DFT results

When a sheet of TaSn2S6 in C2/m (2 layers) is calculated with HSE06+D3(BJ), the density of states within about 0.2 eV of the Fermi level is 0.145 states/eV per atom.
When the neutral arsenic vacancy (V_As) (site 1 of 3) in AuCu3La2As4 in P-4m2 (pure-element reservoirs, 40-atom supercell) is calculated with r2SCAN, the defect formation energy is 0.5 eV.
When a neutral germanium-on-tin antisite (Ge_Sn) (next to 1 Ge and 3 Sn) in Sn2GeSi in P-3m1 (periodic cell with 32 atoms) is calculated with PBEsol, the density of states within about 0.4 eV of the Fermi level is 0.256 states/eV per atom.
When SnSi3S6 in R3 is calculated with AK13, the mean electron mass is 0.93 electron masses.